Q: What does r2SCAN+rVV10 give for Y6Ge3TeS2 (space group C2/m)?
A: The volume per atom is 24.8 Å3/atom.